Calculated properties

Formula; Space group; Theory; Result; observed
HfOs2; P63/mmc; DFT-r2SCAN; "density 18.74 g cm⁻³; signed distance to the hull of all other phases (positive above) 87 meV atom⁻¹; cohesive energy Ec 7.96 eV atom⁻¹; D(EF) 0.85 per eV per atom"; -
LaGeB; I41md, #109; DFT-PBEsol; "density 6.87 g cm⁻³; D(EF) 0.15 per eV per atom"; -
Cu2CdGeF8; Cmmm, #65; r²SCAN+D4; "density 4.95 g cm⁻³; signed distance to the hull of all other phases (positive above) 187 meV atom⁻¹"; -
ordered TlTe0.5S1.5; Pnma, #62; r²SCAN+rVV10; "density 5.44 g cm⁻³; signed distance to the hull of all other phases (positive above) 76 meV atom⁻¹; cohesive energy Ec 2.95 eV atom⁻¹"; -
orthorhombic KH2PO4; -; DFT-r2SCAN; "density 2.33 g cm⁻³; signed distance to the hull of all other phases (positive above) -23 meV atom⁻¹; cohesive energy Ec 4.50 eV atom⁻¹"; KH2PO4 (I-42d): density = 2.34 g/cm³ (single crystal)
D022 TaPt3; I4/mmm, #139; DFT-r2SCAN; "density 20.41 g cm⁻³; signed distance to the hull of all other phases (positive above) 12 meV atom⁻¹; cohesive energy Ec 7.01 eV atom⁻¹; D(EF) 0.35 per eV per atom"; -
K2Mg2Si2O7; P-31m, #162; r²SCAN+rVV10; "density 3.36 g cm⁻³; signed distance to the hull of all other phases (positive above) -4 meV atom⁻¹; cohesive energy Ec 5.58 eV atom⁻¹"; -
Li5Hg2Bi5; P4mm; DFT-PBE; "density 8.37 g cm⁻³; signed distance to the hull of all other phases (positive above) 19 meV atom⁻¹; cohesive energy Ec 2.06 eV atom⁻¹; D(EF) 0.32 per eV per atom"; -
CaCuPb3; Pm-3m; DFT-r2SCAN; "density 8.18 g cm⁻³; signed distance to the hull of all other phases (positive above) 315 meV atom⁻¹; cohesive energy Ec 2.89 eV atom⁻¹; D(EF) 0.51 per eV per atom"; -
Ba2BiVO6; Cmc21, #36; DFT-r2SCAN; "density 5.56 g cm⁻³; signed distance to the hull of all other phases (positive above) 44 meV atom⁻¹; cohesive energy Ec 5.45 eV atom⁻¹"; -
BeAl2O4; R32, #155; DFT-r2SCAN; density 2.19 g cm⁻³; BeAl2O4 (chrysoberyl, Pnma): density = 3.65 g/cm³
RbN4Cl; P-4m2, #115; r²SCAN+rVV10; "density 1.78 g cm⁻³; signed distance to the hull of all other phases (positive above) 60 meV atom⁻¹; cohesive energy Ec 4.29 eV atom⁻¹"; -
ScRh6P4; P-6m2; DFT-PBE; "density 8.44 g cm⁻³; signed distance to the hull of all other phases (positive above) 27 meV atom⁻¹; cohesive energy Ec 5.64 eV atom⁻¹; D(EF) 0.45 per eV per atom"; -
ScMoCN; P63mc; DFT-r2SCAN; "density 6.51 g cm⁻³; cohesive energy Ec 6.56 eV atom⁻¹; D(EF) 0.005 per eV per atom"; -
ScIr3B; Pm-3m, #221; DFT-r2SCAN; "density 15.05 g cm⁻³; cohesive energy Ec 7.02 eV atom⁻¹; D(EF) 0.42 per eV per atom"; -
HgMnO3; R-3c, #167; r²SCAN+U; "density 9.39 g cm⁻³; signed distance to the hull of all other phases (positive above) 134 meV atom⁻¹"; -